compound	system	theory	remark	result
Ta substituting for Mo in amorphous Mo$_2$C	mean across local environments, one per site	r²SCAN	not checked against measurements; a learned potential made the glass; sites were chosen for an easy hop of the host's atom	binding energy to a neighboring Mo vacancy (positive = attractive) 0.08 eV; jump barrier into an adjacent molybdenum vacancy 0.97 eV; vacancy-mechanism activation energy referenced to Mo self-diffusion, ΔE$_m$ − E$_b$ with E$_b$ positive for attraction -0.17 eV
wurtzite AlN	$\mathrm{Ga_{Al}}$–$\mathrm{V_{N}}$ center, charge -2, spin 1/2, about Cs symmetry, nucleus: N with 4 Al at 1.88 to 2.01 Å, 2.01 Å from the atom with the most spin, mean of 2 alike	PBEsol on HSE06 geometries	-	¹⁴N Fermi contact hyperfine constant 17.3 MHz; dipolar hyperfine coupling T of ¹⁴N (A∥ = A$_{iso}$ + 2T) 1.30 MHz; ¹⁴N nuclear quadrupole coupling constant 0.50 MHz; integrated spin magnetization in the atom's Voronoi volume 0.034 electrons
hexagonal La$_2$O$_3$	$\mathrm{Ge_{La}}$–$\mathrm{Ge_{La}}$ center, charge -1, spin 1/2, about C1 symmetry, nucleus: Ge with 3 O at 1.93 to 1.97 Å, part of the defect, 4.18 Å from the atom with the most spin	PBEsol on HSE06 geometries	this charge is never the stable one; the isotropic part lacks core polarization	⁷³Ge isotropic HF parameter a -1.00 MHz; anisotropic ⁷³Ge hyperfine coupling constant b (A∥ = a + 2b) -0.04 MHz
zinc-blende SiGe	$\mathrm{B_{Si}}$–$\mathrm{Sb_{Si}}$ center, an ordered alloy, charge 0, atom: Sb with 4 Ge at 2.61 to 2.64 Å, part of the defect	PBEsol ΔSCF on r2SCAN geometries	such values missed their lab check, which had only other elements; one k-point can split like atoms by about 0.3 eV	Sb 3d XPS chemical shift vs. Sb on the Si site (q = +1) -0.30 eV